Simulation summary

At the PET-MAD-S 1.6 (machine-learned potential) level, Al3GaPBi2Sb (space group Cm) shows a volume of 28.1 Å³/atom.

At the GFN1-xTB (tight binding) level, Si4GeC3 (space group P3m1) shows a volume of 14.3 Å³/atom.

According to SevenNet-l3i5 (machine-learned potential), MoCrAl (space group I4mm) has a volume of 14.0 Å³/atom.

At the r²SCAN level, SnGeSTe (space group Cm) shows a volume of 27.1 Å³/atom.

According to PET-OMat-S+D3(BJ) (machine-learned potential), BiSb5Se3Te6 (space group Cm) has a volume of 30.3 Å³/atom.

According to DFT-LDA, cubic perovskite CsCaBr3 (space group Pm-3m) has a volume of 34.2 Å³/atom.

According to MACE-MPA-0 (machine-learned potential), Li4H8O4IBr2Cl (space group Pm) has a volume of 13.9 Å³/atom.

According to r2SCAN+D3(BJ), Na2TaNbO6 (space group R3) has a volume of 12.6 Å³/atom.